Computed values

crystal  system  functional  remark  BE(I 3d5/2) relative to the Fermi edge with single-line experimental calibration [eV]
bare NiSi(010), in the setting Pnma, whose b is the shortest axis  I atom (bonded to Si, and to 2 Ni of the surface) of intact adsorbed SiI4, coverage 0.89 per nm²  PBEsol ΔSCF on r2SCAN+rVV10 geometries  its lab check passed, but had no case like this; the thin slab distorts; the surface is metastable, as it has a lower form; partly dissociated, with a bond stretched by over 18%; at best metastable, as a reacted form is lower  619.52